r2SCAN run on Mo in Im-3m, Mg-C pair (Mg on Mo's site and interstitial C), 108-site supercell (remark: not checked against measurements; the interaction reaches far, so further shells and periodic images may matter; only an order of magnitude, with no vibrational entropy) finished: log10 of the equilibrium pairing constant (the pairs' concentration over the product of the lone atoms', all per host atom, in dilute solution at 100 °C) = 4.5, log10 of the equilibrium pairing constant (the pairs' concentration over the product of the lone atoms', all per host atom, in dilute solution at 400 °C) = 2.9
RPBE on rescaled r2SCAN geometries run on Ru in P63/mmc, Ta-O pair (Ta on Ru's site and interstitial O), 96-site supercell (remark: not checked against measurements; only an order of magnitude, with no vibrational entropy) finished: log10 of the equilibrium pairing constant (the pairs' concentration over the product of the lone atoms', all per host atom, in dilute solution at 100 °C) = 8.0, log10 of the equilibrium pairing constant (the pairs' concentration over the product of the lone atoms', all per host atom, in dilute solution at 400 °C) = 4.7
RPBE on rescaled r2SCAN geometries run on copper in Fm-3m, W-W pair (W on Cu's site), 108-atom host supercell (remark: not checked against measurements; the interaction reaches far, so further shells and periodic images may matter; only an order of magnitude, with no vibrational entropy) finished: log10 of the equilibrium pairing constant (the pairs' concentration over the product of the lone atoms', all per host atom, in dilute solution at 100 °C) = 15.5, log10 of the equilibrium pairing constant (the pairs' concentration over the product of the lone atoms', all per host atom, in dilute solution at 400 °C) = 9.0